DFT results

Measurements on PtY (phase not stated) find a formation enthalpy of -208 kJ/mol (298 K, high temperature calorimetry). We ran BEEF-vdW on PtY (space group P6$_3$/mmc, hexagonal) and found that its formation energy from the elements is -1.18 eV atom⁻¹.